Ni₅O₈ (R3̄m)
functional: PBE+U
calculated smallest direct gap: 0.93 eV

TiFr₂F₆ (P6₃mc)
functional: DFT-HSE06
calculated smallest direct gap: 7.35 eV
density ρ: 5.18 g/cc
energy relative to competing phases: -66 meV atom⁻¹

Nb₂AuAcO₇ (P4/mmm)
functional: DFT-HSE06
calculated smallest direct gap: 2.79 eV

Lu₂Li₂ON₂ (R3̄m)
functional: DFT-r2SCAN
calculated smallest direct gap: 3.48 eV

Mn₃Li₆O₂F₈ (Pm)
functional: r2SCAN+U
calculated smallest direct gap: 1.97 eV

BaLiP (P6₃/mmc)
functional: DFT-HSE06
calculated smallest direct gap: 1.68 eV

Lu2AsH3 (P-3m1)
functional: DFT-r2SCAN
calculated smallest direct gap: 1.62 eV

MnMgF₄ (I4₁md)
functional: r2SCAN+U+rVV10
calculated smallest direct gap: 4.26 eV

orthorhombic Pb₃O₄
functional: r2SCAN+rVV10
calculated smallest direct gap: 1.62 eV

MoK₂O₄ (P3̄m1)
functional: DFT-HSE06
calculated smallest direct gap: 6.13 eV

GaNaSe₂ (Pna2₁), non-spin-polarized
functional: DFT-PBE
calculated smallest direct gap: 1.82 eV

ReVCl₆ (P3̄1m)
functional: r2SCANh
calculated smallest direct gap: 1.31 eV
density ρ: 3.56 g/cc

beta-ZnC₂O₄
functional: DFT-HSE06
calculated smallest direct gap: 5.23 eV
density ρ: 3.34 g/cc

Na2YSbS4 (P2/m)
functional: DFT-r2SCAN
calculated smallest direct gap: 1.95 eV

SnMgNa₂Ge₄ (I4̄2d)
functional: DFT-HSE06
calculated smallest direct gap: 1.30 eV

ScTeI (Pmmn)
functional: DFT-HSE06
calculated smallest direct gap: 1.46 eV